Calculated properties

Al₂OTe₂ (space group Imm2, #44) | DFT-HSE06 | elastic Debye temperature: 220.0 K
BeSnPBi (space group Cc, #9) | DFT-HSE06 | elastic Debye temperature: 287.0 K
Ir₆TaHf₂Sc₃ (space group Cmmm, #65) | DFT-r2SCAN | elastic Debye temperature: 297.5 K
Sn₂InPd₄Sb (space group Pmm2, #25), using the Ni₄InSn₂Sb cell parameters | DFT-PBEsol | elastic Debye temperature: 257.1 K
NiPt₂Hf (space group I4/mmm, #139) | DFT-HSE06 | elastic Debye temperature: 324.0 K
NiTaGe (space group Imm2, #44) | SevenNet-0 (machine-learned potential) | elastic Debye temperature: 216.6 K
CoIn (space group Pm-3m) | DFT-PBEsol | elastic Debye temperature: 323.5 K
PbCoF4 (space group C2/m) | DFT-PBEsol | elastic Debye temperature: 237.7 K
Ti₄MgN₅ (space group Immm, #71) | DFT-r2SCAN | elastic Debye temperature: 987.1 K
InTe₂ (space group P3̄m1, #164) | DFT-PBEsol | elastic Debye temperature: 168.8 K
InAuPd₂ (space group P4/mmm, #123) | WC | elastic Debye temperature: 279.7 K
SiN (space group Pnnm, #58) | DFT-PBEsol | elastic Debye temperature: 786.3 K
Li2S (space group Pnma) | PET-OMat-S (machine-learned potential) | elastic Debye temperature: 441.0 K
Sr2BiI (space group R-3m) | DFT-r2SCAN | elastic Debye temperature: 155.2 K
GaIn₄PAs₄ (space group Imm2, #44) | DFT-PBEsol | elastic Debye temperature: 261.8 K
Cd₃STe₂ (space group Imm2, #44) | WC | elastic Debye temperature: 169.5 K
CdLaAu2Zn2 (space group P-3m1) | DFT-r2SCAN | elastic Debye temperature: 192.4 K
ZrNi3Ge2Si2 (space group Pm) | DFT-PBEsol | elastic Debye temperature: 368.9 K
HfPd2O6 (space group P-31m) | DFT (LDA) | elastic Debye temperature: 517.1 K
Ag₂BaGeS₄ (space group I222, #23) | DFT-PBEsol | elastic Debye temperature: 221.5 K
SrBaSbI (space group R3m, #160) | DFT-PBEsol | elastic Debye temperature: 159.1 K
GaZn₂Ca (space group R3̄m, #166), using the CaCu₂Ga cell parameters | DFT-HSE06 | elastic Debye temperature: 284.3 K
AuTa (space group P4/mmm, #123) | DFT-PBEsol | elastic Debye temperature: 275.7 K
In2GaAlSb4 (space group Amm2) | MACE-MPA-0 (machine-learned potential) | elastic Debye temperature: 208.5 K